* hydrolysis of the B-O bond in B(OH)$_{2}$-OSi(OH)$_{3}$ (a borosilicate glass cluster model) by water in aqueous solution, 1 extra explicit H2O, pure water, associative mechanism: ωB97M-V/SMD//B3LYP-D4 (remark: this method missed its lab check; the change with temperature is unreliable) Gibbs energy of activation at 80 °C taken as the largest increase from the reactants or any preceding minimum 92.1 kJ/mol, log10 of the Eyring rate constant per bond (s⁻¹) in pure water at 80 °C -0.8, Gibbs energy of activation at 160 °C taken as the largest increase from the reactants or any preceding minimum 105.2 kJ/mol, log10 of the Eyring rate constant per bond (s⁻¹) in pure water at 160 °C 0.3
* aqueous Br$_{2}$ oxidizing the Si-Si bond of the silicon model cluster SiH$_{3}$-SiH$_{3}$, 3 additional explicit water molecules, 1 M etchant, single-step oxidation: ωB97M-V/SMD//B3LYP-D4 (remark: this method missed its lab check; the change with temperature is unreliable) Gibbs energy of activation at 80 °C taken as the largest increase from the reactants or any preceding minimum 99.3 kJ/mol, decadic logarithm of the Eyring–Polanyi rate per bond in s⁻¹ at 80 °C with etchant at 1 mol dm⁻³ -1.8
* aqueous cleavage of the Ge-Ge bond of Ge(OH)$_{3}$-GeH$_{3}$ (a cluster model of germanium) by acid hydrolysis with H$_{3}$O⁺, plus 3 explicit H2O, etchant conc. 1 M, proceeding associatively: ωB97M-V/SMD//B3LYP-D4 (remark: this method missed its lab check; the change with temperature is unreliable; probably too high, as the hydronium must stay beside the bond; ωB97M-V's barriers for Ge and SiGe are far above those from measured etch rates) Gibbs energy of activation at 80 °C taken as the largest increase from the reactants or any preceding minimum 220.7 kJ/mol, decadic logarithm of the Eyring–Polanyi rate per bond in s⁻¹ at 80 °C with etchant at 1 mol dm⁻³ -19.8, Gibbs energy of activation at 160 °C taken as the largest increase from the reactants or any preceding minimum 239.0 kJ/mol, decadic logarithm of the Eyring–Polanyi rate per bond in s⁻¹ at 160 °C with etchant at 1 mol dm⁻³ -15.9
* silicon nitride wet-etch step in which aqueous F⁻ with NH$_{4}$⁺ breaks the Si-N bond of the model cluster SiH(OH)$_{2}$-NHSiH$_{3}$, 1 M pre-complexed etchant, +3 explicit H2O, associative route: ωB97M-V/SMD//B3LYP-D4 (remark: this method missed its lab check; the change with temperature is unreliable; ωB97M-V's Si-N barriers are far below those from measured etch rates) Gibbs energy of activation at 80 °C taken as the largest increase from the reactants or any preceding minimum 69.6 kJ/mol, common logarithm of the transition-state theory (TST) rate per bond per second with 1 molar pre-associated etchant at 80 °C 2.6
* the aqueous oxidation of the Si-Si bond of SiH(OH)2-SiH3 (a cluster model of silicon) by H2O2 with HCl, 3 further explicit waters, etchant at 1 mol/L, its parts already together, multistep oxidation: ωB97M-V/SMD//B3LYP-D4 (remark: this method missed its lab check; the change with temperature is unreliable) Gibbs energy of activation at 80 °C taken as the largest increase from the reactants or any preceding minimum 103.9 kJ/mol, common logarithm of the transition-state theory (TST) rate per bond per second with 1 molar pre-associated etchant at 80 °C -2.5
* HF-mediated Ge–O bond breaking with H$_{3}$O⁺ participation in the oxidized-SiGe model compound Ge(OH)F$_{2}$-OSiH$_{3}$ in water, 1 M pre-complexed etchant, +3 explicit H2O, associative route: ωB97M-V/SMD//B3LYP-D4 (remark: this method missed its lab check; the change with temperature is unreliable) Gibbs energy of activation at 80 °C taken as the largest increase from the reactants or any preceding minimum 42.3 kJ/mol, common logarithm of the transition-state theory (TST) rate per bond per second with 1 molar pre-associated etchant at 80 °C 6.6
* silicon nitride wet-etch step in which aqueous HF with H$_{3}$PO$_{4}$ breaks the Si-N bond of the model cluster Si(NH$_{2}$)$_{3}$-N(SiH$_{3}$)$_{2}$, 1 M pre-complexed etchant, +3 explicit H2O, associative route: ωB97M-V/SMD//B3LYP-D4 (remark: this method missed its lab check; the change with temperature is unreliable; probably overstates the barrier, as another protonated group would leave first; rough, as its top isn't a saddle; ωB97M-V's Si-N barriers are far below those from measured etch rates) Gibbs energy of activation at 80 °C taken as the largest increase from the reactants or any preceding minimum 120.8 kJ/mol, Gibbs energy of activation at 160 °C taken as the largest increase from the reactants or any preceding minimum 122.6 kJ/mol
* Si–O cleavage reaction Si(OSiH$_{3}$)(CH$_{3}$)$_{2}$–OSiH$_{3}$ + HF + H$_{3}$PO$_{4}$ in water (cluster model of low-k OSG), 1 M pre-complexed etchant, +3 explicit H2O, associative route: ωB97M-V/SMD//B3LYP-D4 (remark: this method missed its lab check; the change with temperature is unreliable) Gibbs energy of activation at 80 °C taken as the largest increase from the reactants or any preceding minimum 95.3 kJ/mol, common logarithm of the transition-state theory (TST) rate per bond per second with 1 molar pre-associated etchant at 80 °C -1.2, Gibbs energy of activation at 160 °C taken as the largest increase from the reactants or any preceding minimum 112.0 kJ/mol, common logarithm of the transition-state theory (TST) rate per bond per second with 1 molar pre-associated etchant at 160 °C -0.6
* the aqueous cleavage of the Si-C bond of Si(OSiH3)2(OH)-CH3 (a cluster model of a low-k organosilicate) by H3PO4, 3 further explicit waters, etchant at 1 mol/L, direct path with no adduct: ωB97M-V/SMD//B3LYP-D4 (remark: this method missed its lab check; the change with temperature is unreliable) Gibbs energy of activation at 80 °C taken as the largest increase from the reactants or any preceding minimum 203.0 kJ/mol, decadic logarithm of the Eyring–Polanyi rate per bond in s⁻¹ at 80 °C with etchant at 1 mol dm⁻³ -17.2, Gibbs energy of activation at 160 °C taken as the largest increase from the reactants or any preceding minimum 222.0 kJ/mol, decadic logarithm of the Eyring–Polanyi rate per bond in s⁻¹ at 160 °C with etchant at 1 mol dm⁻³ -13.8
* the aqueous cleavage of the Si-Sb bond of SiF3-SbH2 (a cluster model of antimony-doped silicon) by OH⁻, 3 further explicit waters, etchant at 1 mol/L, associative path: ωB97M-V/SMD//B3LYP-D4 (remark: this method missed its lab check; the change with temperature is unreliable) Gibbs energy of activation at 80 °C taken as the largest increase from the reactants or any preceding minimum 44.4 kJ/mol, decadic logarithm of the Eyring–Polanyi rate per bond in s⁻¹ at 80 °C with etchant at 1 mol dm⁻³ 6.3
* reaction of the OH⁻ anion with In(OH)$_{2}$(H$_{2}$O)–PH$_{2}$ (model compound for InP) that cleaves the In–P linkage in water, 2 additional explicit water molecules, 1 M etchant, hydrolysis: ωB97M-V/SMD//B3LYP-D4 (remark: this method missed its lab check; the change with temperature is unreliable; the metal has fewer neighbors than in many solids, so may react far more easily than its film; the metal may hold too few waters; ωB97M-V's barriers on metals are below measured ones) Gibbs energy of activation at 80 °C taken as the largest increase from the reactants or any preceding minimum 103.4 kJ/mol, decadic logarithm of the Eyring–Polanyi rate per bond in s⁻¹ at 80 °C with etchant at 1 mol dm⁻³ -2.4
* aqueous cleavage of the Si-O bond of Si(OH)3-OAs(OH)2 (a cluster model of arsenic-doped oxide) by OH⁻ with N(CH3)4⁺, 1 M pre-complexed etchant, +3 explicit H2O, associative route: ωB97M-V/SMD//B3LYP-D4 (remark: this method missed its lab check; the change with temperature is unreliable) Gibbs energy of activation at 80 °C taken as the largest increase from the reactants or any preceding minimum 45.2 kJ/mol, common logarithm of the transition-state theory (TST) rate per bond per second with 1 molar pre-associated etchant at 80 °C 6.2
* Ge-O bond breaking by H2O in the water-solvated Ge(OH)$_{3}$-OGe(OH)$_{3}$ cluster model of GeO$_{2}$, without additional explicit water molecules, etchant 1 mol L⁻¹, direct path (no adduct): ωB97M-V/SMD//B3LYP-D4 (remark: this method missed its lab check; the change with temperature is unreliable) Gibbs energy of activation at 80 °C taken as the largest increase from the reactants or any preceding minimum 110.8 kJ/mol, log10 of the Eyring rate constant per bond (s⁻¹) in pure water at 80 °C -3.5, Gibbs energy of activation at 160 °C taken as the largest increase from the reactants or any preceding minimum 119.9 kJ/mol, log10 of the Eyring rate constant per bond (s⁻¹) in pure water at 160 °C -1.5
* aqueous H$_{2}$O$_{2}$/F⁻ oxidation of the Ge-Si bond in a GeH$_{2}$(OH)-SiH$_{3}$ cluster representing SiGe, microsolvated by 3 additional waters, 1 M etchant with its components preassociated, oxidation via a stepwise route: ωB97M-V/SMD//B3LYP-D4 (remark: this method missed its lab check; the change with temperature is unreliable; ωB97M-V's barriers for Ge and SiGe are far above those from measured etch rates) Gibbs energy of activation at 80 °C taken as the largest increase from the reactants or any preceding minimum 90.7 kJ/mol, common logarithm of the transition-state theory (TST) rate per bond per second with 1 molar pre-associated etchant at 80 °C -0.5
* the aqueous oxidation of the Si-H bond of SiH(NH2)2-H (a cluster model of hydrogen-rich nitride or polysilazane) by H2O2, 3 further explicit waters, etchant at 1 mol/L, multistep oxidation: ωB97M-V/SMD//B3LYP-D4 (remark: this method missed its lab check; the change with temperature is unreliable) Gibbs energy of activation at 80 °C taken as the largest increase from the reactants or any preceding minimum 77.7 kJ/mol, decadic logarithm of the Eyring–Polanyi rate per bond in s⁻¹ at 80 °C with etchant at 1 mol dm⁻³ 1.4
* aqueous cleavage of the Sn-O bond of Sn(CH3)2(OH)-OSn(OH)2CH3 (a cluster model of a tin-oxo resist) by F⁻, pathway with the entering group first bound to the metal, at 1 M etchant with 3 more explicit waters: ωB97M-V/SMD//B3LYP-D4 (remark: this method missed its lab check; the change with temperature is unreliable; rough, as its top isn't a saddle; the metal has fewer neighbors than in many solids, so may react far more easily than its film; the metal may hold too few waters; ωB97M-V's barriers on metals are below measured ones; forms with a further bridge, which can be much lower, were left out) Gibbs energy of activation at 80 °C taken as the largest increase from the reactants or any preceding minimum 28.0 kJ/mol, decadic logarithm of the Eyring–Polanyi rate per bond in s⁻¹ at 80 °C with etchant at 1 mol dm⁻³ 8.7